First-principles data

Ta2WN3 in P-6m2
functional: PET-OMat-S (machine-learned potential)
lowest optical-branch frequency at the BZ center (negative for an imaginary mode): 104.2 cm^-1

Cu2 La1 O4 Y1 in No. 164
functional: PBEsol
lowest optical-branch frequency at the BZ center (negative for an imaginary mode): 32.98 cm^-1

Ag3 In6 Sr2 in No. 189
functional: PBEsol
lowest optical-branch frequency at the BZ center (negative for an imaginary mode): 45.86 cm^-1

Mg3Y2Co2 in Cmmm
functional: PBEsol
lowest optical-branch frequency at the BZ center (negative for an imaginary mode): 94.35 cm^-1

Nb5Mo in P4/mmm
functional: PBEsol
lowest optical-branch frequency at the BZ center (negative for an imaginary mode): 57.09 cm^-1

Au2 Mg1 Mn1 in No. 225
functional: PBEsol
lowest optical-branch frequency at the BZ center (negative for an imaginary mode): 76.96 cm^-1

Ge2 La1 Pt1 in No. 63
functional: PBEsol
lowest optical-branch frequency at the BZ center (negative for an imaginary mode): 44.78 cm^-1

Ag1 Mg6 Rh1 in No. 139
functional: PET-OMat-S (machine-learned potential)
lowest optical-branch frequency at the BZ center (negative for an imaginary mode): 73.28 cm^-1

Ag4 Al1 Zn5 in No. 123
functional: PBEsol
lowest optical-branch frequency at the BZ center (negative for an imaginary mode): 25.02 cm^-1

MgYPd in Pnma
functional: PET-MAD-S 1.6 (machine-learned potential)
lowest optical-branch frequency at the BZ center (negative for an imaginary mode): 67.55 cm^-1

Ag5 Bi1 Mg4 in No. 123
functional: PBEsol
lowest optical-branch frequency at the BZ center (negative for an imaginary mode): 39.13 cm^-1

Mn1 Ti1 V2 in No. 71
functional: PBEsol
lowest optical-branch frequency at the BZ center (negative for an imaginary mode): 194.5 cm^-1